First-principles data

| Formula | Case | Theory | Remark | Lower bound on the orders of magnitude by which uptake is faster on W(110) than on Si₃N₄ at 150 °C | Lower bound on the orders of magnitude by which uptake is faster on W(110) than on Si₃N₄ at 250 °C | Lower bound on the orders of magnitude by which uptake is faster on W(110) than on Si₃N₄ at 350 °C | Upper limit of log10 of the uptake rate on W(110) over that on Si₃N₄ at 150 °C | Upper limit of log10 of the uptake rate on W(110) over that on Si₃N₄ at 250 °C | Upper limit of log10 of the uptake rate on W(110) over that on Si₃N₄ at 350 °C |
|---|---|---|---|---|---|---|---|---|---|
| bare W(110) vs. amorphous Si₃N₄, NH₂ and NH densities 4.3 and 4.3 nm⁻² | initial uptake of HfCl4 after the inhibitor 1-hexyne (100 Pa; a full layer wherever it stays), gas-phase precursor at a pressure of 10 Pa | transition-state theory on rev-vdW-DF2//r²SCAN+rVV10 (no better than guessing on published processes) | this method missed its lab check on sticking probabilities; first steps on ideal surfaces, not a film's selectivity; one patch of a glass that a learned potential made; the limits are for a further step that takes 1 s or no time; the slab has a lower form; this approach missed its lab check on selectivity; uptake on Si3N4 may be too high; uptake on W(110) is rough | -34.7 | -31.5 | -29.3 | -28.5 | -23.9 | -20.8 |